Simulation summary

interstitial-type H defect near the interface of an orthorhombic HfO$_2$(100) layer on non-crystalline SiO$_2$, 1.5 Å into the amorphous SiO2 from interface 2, bonded to 1 O at charge +1, bonded to 1 Hf + 1 Si at charge -1 by TASK (remark: one site in one model; a metastable level in HSE06; the H stays a proton, with its electrons on the stack's own atoms; its depth differs with its charge; the same calculation in HSE06 missed its lab check) → E$_t$ − E$_V$ (0/-1, o-HfO$_2$) 1.86 eV